According to r2SCAN, Mn-for-Si substitution at the Σ5 (310)[001] STGB of fluorite NiSi2 (most stable solute configuration, Γ = 1/0.92 atoms/nm²) has a shortest Mn-Ni distance from the solute of 2.48 Å, a shortest Mn-Si distance from the solute of 2.53 Å, a Bader charge of the Mn solute of 0.78 e, a Hirshfeld magnetic moment of the Mn solute of 3.78 μB and a Voronoi volume of the Mn solute of 16.4 Å³.